DFT results

| compound | symmetry | theory | harmonic mean of the directional hole effective masses [m_0] |
|---|---|---|---|
| Mg2CdHgZnSe5 | Cm | optB88-vdW | 0.268 |